Formula, Space group, System, measured, Functional, Result
CsScS2, P63/mmc, at 1.5 GPa, -, LDA, theoretical min. direct gap 2.302 eV
SrHOI, No. 186, -, -, HSE06, theoretical min. direct gap 4.634 eV
Al7P5Sb2, R3m, -, -, HSE06, theoretical min. direct gap 1.406 eV
6H-SiC, P63mc, +3% biaxial strain in the (11-20) plane, "unstrained SiC (cubic, F-43m): smallest direct gap = 6.0 eV (300 K)", rMGGAC, theoretical min. direct gap 3.598 eV
LaLu3Se4F4, No. 44, -, -, DD-PBE0+SOC, theoretical min. direct gap 2.780 eV
ordered Mg0.5Cd0.5Te, No. 160, -, -, MS0, theoretical min. direct gap 1.667 eV
Ba2AgSbO6, No. 87, -, -, HSE06, theoretical min. direct gap 2.243 eV; harmonic mean of the directional hole effective masses 2.118 m_e
half-Heusler TiRhSb, No. 216, -, -, DD-RSH-CAM, theoretical min. direct gap 2.224 eV